[r²SCAN+rVV10] HfO2 (polar orthorhombic Pca2₁) doped with Sc on 6.25% of the cation sublattice and charge-balanced by vacancies on 1.56% of O sites, (001) film under +1% biaxial strain, one quasirandom Hf30Sc2O63 supercell, lowest of the unconstrained polarization-reversal paths found, 32 f.u. reversed (remark: not checked against measurements; the path passes a structure below both polar states): polarisation switching barrier = 34.2 meV per formula unit
[optB88-vdW//rev-vdW-DF2] the reaction NiHCl* + H* → NiCl* + H2* on Al-terminated Ni2Al3(10-11) (remark: this method puts whole depositions too far uphill): ΔEr (each adsorbed species calculated separately) = 0.80 eV
[rev-vdW-DF2] HCOO adsorbed on Mo(321) precovered with 7.2 Cl per nm², 1.11 nm² cell: q_Bader(ads) = -0.65 e, change in work function due to adsorption = -0.34 eV, ω_max of the adsorbate (harmonic) = 2976 1/cm
[r²SCAN-D4/SMD//B3LYP-D4] Si-Ge bond breaking by HF2⁻(aq) in SiGe modeled as a Si(SiH3)2(OH)-GeH3 cluster, 3 additional explicit water molecules, 1 M etchant, associative mechanism (remark: this method missed its lab check; the change with temperature is unreliable; ωB97M-V's barriers for Ge and SiGe are far above those from measured etch rates): log10 of the reaction rate per bond in 1/s from the Eyring equation at 80 °C with 1 M etchant = 4.9
[PBEsol on r²SCAN geometries] Ti2AlC (space group P6_3/mmc), tin diffusing by the vacancy mechanism, replacing aluminum, with an aluminum-site vacancy as its partner (remark: the same calculation in r2SCAN missed its lab check): activation energy of diffusion at a fixed vacancy concentration = 0.73 eV
[ωB97M-V/C-PCM//B3LYP-D4] H2O2-induced Si–Ge bond oxidation with F⁻ participation in aqueous medium for a cluster mimicking SiGe (Si(OH)3-GeH3), 1 mol dm⁻³ preassociated etchant, 3 further water molecules treated explicitly, oxidation in more than one elementary step (remark: this method missed its lab check): free energy of the pre-reaction complex with respect to the isolated reactants at 25 °C = -2.8 kJ/mol, G_rel of the 1st TS (forming Si–F bond, 25 °C, zero at separated reactants) = 27.5 kJ/mol, G(first intermediate, adduct) − G(separated reactants) at 25 °C = 13.7 kJ/mol, Gibbs free energy change ΔG on going from the separated reactants to the second TS (Si–Ge scission) at 25 °C = 23.4 kJ/mol, ΔG of the second intermediate vs. separated reactants (bond broken, new group bound to the center, 25 °C) = -10.3 kJ/mol, Gibbs energy of the third transition state relative to the separated reactants (Ge-O forms, O-O breaks and H transfer, 25 °C) = 39.2 kJ/mol
[HSE06 on r²SCAN geometries] amorphous In-Ga-Zn oxide (In:Ga:Zn = 5:1:3), Zn atom (bonded to 4 O; 3.46 Å from the defect) at interstitial H (charge -1; as a hydroxyl; nearest metals Zn at 2.6 Å, Zn at 2.6 Å, In at 2.6 Å, In at 2.6 Å and Ga at 2.7 Å) (remark: such values missed their lab check; a learned potential made the glass; metals trap two of the electrons, and in HSE06 such forms are almost never as stable as charge +1; includes a lasting rearrangement of the glass): QCC C_Q for Zn-67 = -12.9 MHz
[ωB97X-D3(BJ)] the gas-phase protolysis Rh(C2H4)2(acac) + HBr → Rh(C2H4)2Br + Hacac, Hacac: acetylacetone (enol), acac: acetylacetonate: reacting Rh-O bond length in reactant 1 = 2.05 Å, Rh–O Mayer bond order in the first reactant (reacting bond) = 0.72, Hirshfeld charge of Rh in the first reactant = 0.36 e, separation between the H and Br atoms of the second reactant's reacting bond = 1.42 Å, second-reactant Mayer bond order for the H–Br bond that undergoes reaction = 0.99
[r2SCAN] amorphous In-Zn-O with In:Zn = 1:2, O atom (bonded to 1 In and 3 Zn at 1.94 to 2.10 Å) (the higher in coupling of 2 such), defect-free, melt-quenched sample 4 (remark: such values missed their lab check; a learned potential made the glass): C_Q(¹⁷O) = -1.40 MHz, electric-field-gradient (EFG) asymmetry η = 0.41
[rev-vdW-DF2] atomic B on the Sc-terminated ScSi(010) surface, axes c < a < b, 1.7 B atoms/nm², most stable site: maximum host-atom displacement Δr_max = 0.43 Å, host-lattice distortion energy E_dist = 1.24 eV
[HSE06] Si_C near the 4H-SiC(11-20)/SiO2 interface, interface 1, 3.8 Å deep in SiC (4H polytype), site with Si coordination number 4 (remark: one site in one model; this method missed its lab check): isotropic 29Si hyperfine parameter at the most spin-polarized atom in charge state +2 = 0.4 MHz
[r²SCAN molecular dynamics] Br-modified Si(100) (8.5 Br atoms/nm² added to the clean p(2×2) buckled-dimer surface), recoil ejection of SiBr3 from the surface, one run with SiBr3 recoiling as a unit at an initial 2.623 eV along the outward normal, bound to the surface by 1 Si–Si bond, its Si starting 1.48 Å below the uppermost atom, 1.18 nm² supercell at 0 K (remark: may be off, as the trajectory didn't conserve energy well): restoring force on SiBr3 at 39.58 fs = 1.36 eV/Å, restoring force on SiBr3 at 83.3 fs = 1.76 eV/Å, restoring force on SiBr3 at 146.89 fs = 1.68 eV/Å, restoring force on SiBr3 at 293.96 fs = -0.05 eV/Å, restoring force on SiBr3 at 484.74 fs = 0.04 eV/Å
[r²SCAN on HSE06 geometries] diamond-cubic Ge (space group Fd-3m), pair made of a hydrogen interstitial and a substitutional carbon atom, at the measured lattice, charge 0, spin 1/2, about C3v symmetry, nucleus: Ge with 4 Ge at 2.44 to 2.45 Å, 7.74 Å from the atom with the most spin, mean of 3 alike: local spin population from Voronoi analysis = 0.009 electrons
[PBEsol (partly with r²SCAN force constants) + T-matrix and Boltzmann transport] m-HfO2, arsenic substituting for hafnium, q = +1, defect density 1×10²⁰ cm⁻³, without phonon-carrier scattering (remark: the same calculation in r2SCAN missed its lab check on dopants that give free carriers; the host's anharmonic force constants fit less well than usual): average phonon-defect scattering rate at 1.5 THz due to the mass difference only = 0.39 ns⁻¹, average phonon-defect scattering rate at 2 THz due to the mass difference only = 1.3 ns⁻¹, average phonon-defect scattering rate at 3 THz due to the mass difference only = 7.9 ns⁻¹, average phonon-defect scattering rate at 4 THz due to the mass difference only = 30 ns⁻¹, average phonon-defect scattering rate at 6 THz due to the mass difference only = 45 ns⁻¹, average phonon-defect scattering rate at 8 THz due to the mass difference only = 50 ns⁻¹
[RPBE//rev-vdW-DF2] SiI2OCH(CH3)2* decomposition to SiIOCH(CH3)2* + I* on the Si termination of C49-TiSi2(021) in the a < c < b cell setting (remark: the saddle is mainly another motion than the bond's breaking): activation barrier relative to the adsorbed reactant = 0.20 eV
[r²SCAN+rVV10] Ti_2 on bare wz-ZnO(10-10), putative ground state, reactive adsorption included (remark: this method missed its lab check; may include a change of the surface itself; an atom lies within the surface; it reacts with the surface, and a lower structure may well be missing): energy per atom to break the cluster up completely into isolated adatoms on the surface = 0.05 eV